Computed values

Ba3BN3 in P4/mmm by r²SCAN (remark: has imaginary modes) -> most negative phonon frequency -129 1/cm, ω_max 1706 1/cm, ωLO,max at Γ 1704 1/cm
orthorhombic Mg4STe3 in Pmn21, #31 by r²SCAN+rVV10 -> ω_max 357 1/cm, ωLO,max at Γ 357 1/cm, centroid of the phonon DOS 180 1/cm, Debye characteristic temperature from the first moment of the phonon spectrum 346 K, maximum phonon gap 50 1/cm, vibrational energy at 0 K 33.6 meV atom⁻¹
wurtzite-stannite Ag2S4SiZn by r²SCAN -> cV(298 K) 0.405 kJ/(kg K)
orthorhombic scandium niobate in Pnc2, #30 by r²SCAN (remark: signs depend on the cell's orientation) -> r42 Pockels coefficient 6.29 pm/V, r33 Pockels coefficient 6.07 pm/V, r23 Pockels coefficient 4.71 pm/V, r51 Pockels coefficient 2.52 pm/V, r13 Pockels coefficient 2.21 pm/V
rhombohedral cadmium sulfide in R3m, #160 by r²SCAN and r²SCAN+rVV10 (remark: signs depend on the cell's orientation) -> lattice-mediated part of the Pockels coefficient r33 -1.33 pm/V, lattice-mediated part of the Pockels coefficient r13 0.67 pm/V, lattice-mediated part of the Pockels coefficient r51 0.63 pm/V, lattice-mediated part of the Pockels coefficient r22 -0.31 pm/V
hexagonal AlMnS7Sm3 in P63, #173 by r²SCAN -> rms atomic displacement of samarium per Cartesian direction at 0 K 0.037 angstrom, rms atomic displacement of manganese per Cartesian direction at 0 K 0.049 angstrom, rms atomic displacement of aluminum per Cartesian direction at 0 K 0.050 angstrom, rms atomic displacement of sulfur per Cartesian direction at 0 K 0.051 angstrom
tetragonal BaO5PtY2 in P4/mbm, #127 by r²SCAN -> ω_max 739 1/cm, centroid of the phonon DOS 285 1/cm, Debye characteristic temperature from the first moment of the phonon spectrum 547 K, maximum phonon gap 120 1/cm, vibrational energy at 0 K 53.0 meV atom⁻¹, cV(298 K) 0.316 kJ/(kg K)
monoclinic SrNi2(PO4)2·2H2O in C2/m, #12 by r²SCAN+U (remark: has imaginary modes; without LO-TO splitting) -> ω_max(Γ) 3704 1/cm